[HSE] monoclinic zirconia (P2₁/c), O-site S (SO), charge +3, spin 1/2, on the O site with 3 Zr at a mean 2.09 Å, about C1 symmetry, nucleus: O with 3 Zr at 2.11 to 2.27 Å and 1 S at 2.20 Å, 2.2 Å from the atom with the most spin (remark: this charge is never the stable one): ¹⁷O A_iso = -29.1 MHz, ¹⁷O anisotropic HFCC A_aniso (A∥ = A_iso + 2A_aniso) = -21.2 MHz, e²qQ/h for ¹⁷O = -3.28 MHz, quadrupole asymmetry parameter = 0.67, site spin magnetisation (Voronoi-cell integration) = 0.127 electrons, s contribution to the site's PAW-sphere spin magnetisation = 0.004 electrons
[PBEsol on HSE06 geometries] periclase (magnesium oxide), complex formed by Mg-site B and Mg-site Sc (BMg–ScMg), charge -1, spin 1/2, about Cs symmetry, nucleus: O with 5 Mg at 2.05 to 2.21 Å and 1 Sc at 2.13 Å, 2.96 Å from the atom with the most spin: ¹⁷O A_iso = -8.83 MHz, ¹⁷O anisotropic HFCC A_aniso (A∥ = A_iso + 2A_aniso) = -4.47 MHz, e²qQ/h for ¹⁷O = -1.20 MHz, site spin magnetisation (Voronoi-cell integration) = 0.033 electrons
[r2SCAN on HSE06 geometries] cubic Y2O3 (Ia-3), Ge on Y's site next to N on O's site, charge -1, spin 1/2, on the Y site with 6 O at a mean 2.28 Å, about C1 symmetry, nucleus: O with 3 Y at 2.15 to 2.21 Å, 2.84 Å from the atom with the most spin (remark: this charge is never the stable one; in a test radical the isotropic part was over 25% off the all-electron value): ¹⁷O A_iso = -11.6 MHz, ¹⁷O anisotropic HFCC A_aniso (A∥ = A_iso + 2A_aniso) = -2.46 MHz
[HSE] θ-Al2O3 (C2/m), Hf on Al's site next to a vacancy of O, charge 0, spin 1/2, on the Al site with 6 O at a mean 1.93 Å and the O site with 3 Al at a mean 1.79 Å, about Cs symmetry, nucleus: O with 2 Al at 1.75 to 1.89 Å and 1 Hf at 2.07 Å, 2.07 Å from the atom with the most spin, mean of 2 alike: ¹⁷O A_iso = -2.14 MHz, ¹⁷O anisotropic HFCC A_aniso (A∥ = A_iso + 2A_aniso) = -4.90 MHz, site spin magnetisation (Voronoi-cell integration) = 0.042 electrons, N_p↑ − N_p↓ in the atom's PAW sphere = 0.018 electrons
[r2SCAN on HSE06 geometries] HfO2 (Pca21), La on Hf's site next to Ta on Hf's site, charge -1, spin 1/2, about C1 symmetry, nucleus: O with 2 Hf at 2.06 to 2.16 Å, 1 Ta at 2.17 Å and 1 La at 2.89 Å, 2.17 Å from the atom with the most spin (remark: the electron may be partly the host's own; in a test radical the isotropic part was over 25% off the all-electron value): ¹⁷O A_iso = -2.65 MHz, ¹⁷O anisotropic HFCC A_aniso (A∥ = A_iso + 2A_aniso) = -3.85 MHz
[PBEsol on HSE06 geometries] hafnon (hafnium silicate), complex formed by Hf-site La and Hf-site Y (LaHf–YHf), charge 0, spin 1, about C1 symmetry, nucleus: O with 1 Si at 1.65 Å and 1 Hf at 2.09 Å, with the most spin (remark: the defect's images may have set the spin's place): ¹⁷O A_iso = -15.2 MHz, ¹⁷O anisotropic HFCC A_aniso (A∥ = A_iso + 2A_aniso) = -33.8 MHz, e²qQ/h for ¹⁷O = -6.10 MHz, site spin magnetisation (Voronoi-cell integration) = 0.424 electrons
[HSE] anatase titanium dioxide (I4₁/amd), complex formed by O-site N and Ti-site Y (NO–YTi), charge -1, spin 1/2, about C2v symmetry, nucleus: O with 3 Ti at 1.84 to 2.01 Å, 3.91 Å from the atom with the most spin, mean of 2 alike (remark: this charge is never the stable one): ¹⁷O A_iso = 2.24 MHz, ¹⁷O anisotropic HFCC A_aniso (A∥ = A_iso + 2A_aniso) = 0.17 MHz, e²qQ/h for ¹⁷O = -0.69 MHz, quadrupole asymmetry parameter = 0.59, site spin magnetisation (Voronoi-cell integration) = -0.001 electrons
[PBEsol on HSE06 geometries] alpha-quartz SiO2 (P3221), C on Si's site next to interstitial Na, charge 0, spin 1/2, about C1 symmetry, nucleus: O with 1 C at 1.32 Å and 1 Si at 1.61 Å, 1.32 Å from the atom with the most spin: ¹⁷O A_iso = -84.5 MHz, ¹⁷O anisotropic HFCC A_aniso (A∥ = A_iso + 2A_aniso) = -15.2 MHz, e²qQ/h for ¹⁷O = -9.73 MHz, site spin magnetisation (Voronoi-cell integration) = 0.100 electrons